Computed values

| formula | space group | system | method | remark | result |
|---|---|---|---|---|---|
| monoclinic NiWO$_4$ (nickel tungsten oxide) | P2/c, no. 13 | (110)-oriented surface, 7.1-Å-thick slab | HSE06 | not the ground state; doubtful: it includes the strain energy of another functional's geometry | surface formation energy 0.7 J/m² |
| 5H-CaAlSi | - | $\mathrm{Zr_{Ca}}$ center (site 3 of 3), 1 in every 15 substituted | PET-OMat-S (machine-learned potential) | - | energy of substitution 0.3 eV |
| tetragonal BeCdSn$_2$As$_4$ | I$\bar{4}$2m, no. 121 | - | HSE06 | - | calculated band gap E$_g$ 0.6 eV |
| D022 tantalum trialuminide | - | - | r2SCAN+D3(BJ)-ATM | - | electronic DOS in a window of about ±0.4 eV centered on the Fermi energy 0.161 states/eV per atom |
| hexagonal Ag$_3$Te | P6$_3$/mmc, no. 194 | (10$\bar{1}$0)-oriented surface, 10.7-Å-thick slab | optB86b-vdW | - | electronic DOS in a window of about ±0.2 eV centered on the Fermi energy 0.110 states/eV per atom |
| orthorhombic Cs$_2$Ga$_3$ | Fmmm, no. 69 | - | PBE0 | - | calculated maximum bandgap in the neighbourhood of the Fermi energy 0.726 eV; calculated energy of the lowest unoccupied state relative to the highest occupied state 0.726 eV |
| rhombohedral Ti$_2$Zr$_2$MoC$_5$ | R3m, no. 160 | - | r2SCAN+SOC | - | electronic DOS in a window of about ±0.4 eV centered on the Fermi energy 0.243 states/eV per atom |
| monoclinic In$_7$NiSe$_8$ | Cm, no. 8 | widely separated impurity pair | rVV10 | doubtful: the cells may differ in a second way, such as a distortion that only some of them made, so their differences needn't come from the stated change | pair interaction energy E$_{int}$ (negative values indicate attraction) -0.087 eV |
| monoclinic Cs$_2$BaZn$_2$S$_4$ | C2/m, no. 12 | - | PET-OMat-S (machine-learned potential) | - | V/N 31 A^3/atom |
| hexagonal Hf$_2$N$_2$Se | P6$_3$/mmc, no. 194 | (11$\bar{2}$0)-oriented surface, 3.6-Å-thick slab | PET-OMat-S (machine-learned potential) | - | surface formation energy 1.2 J/m² |
| hexagonal CrNiP | P$\bar{6}$2m, no. 189 | $\mathrm{V_{P}}^{0}$ center (3-fold site), supercell size: 27 atoms, reference: pure elements | HSE06 | doubtful: it includes the strain energy of another functional's geometry | ΔE$_f$ 3.3 eV |
| Y2RhSn | P21/m | (010) surface, 3.9 Å film | r2SCAN | - | work function Φ 3.6 eV |
| Hf2Rh2In | P4/mbm | - | r2SCAN | - | V/N 18 A^3/atom |
| tetragonal Sr$_2$Pd$_4$Ga$_3$Al | P$\bar{4}$m2, no. 115 | $\mathrm{V_{Sr}}^{0}$ center, 40-atom supercell | rev-vdW-DF2 | - | electronic DOS in a window of about ±0.4 eV centered on the Fermi energy 0.512 states/eV per atom |
| hexagonal Cr$_5$BSi$_3$ | P6$_3$/mcm, no. 193 | - | r2SCAN | - | electronic DOS in a window of about ±0.4 eV centered on the Fermi energy 0.601 states/eV per atom; spin polarisation of the electronic states near the Fermi level 9.57 %; maximum local spin moment 1.267 μ_B |
| tetragonal Lu$_2$NbVO$_8$ | I$\bar{4}$m2, no. 119 | - | PBEsol | - | heat of formation -3.1 eV atom⁻¹ |